Simulation summary

| compound | space group | system | theory | remark | E_form [eV] |
|---|---|---|---|---|---|
| hexagonal Sb₃Sc₁₀Sn₃ | P-62m | neutral tin-site vacancy (V_Sn), relative to the pure elements, supercell of 32 atoms | LDA | doubtful: it includes the strain energy of another functional's geometry | 3.85 |
| Sr2SnS3Se | Ama2 | neutral Se vacancy, 28-atom cell, from the pure elements | HSE06 | - | 1.77 |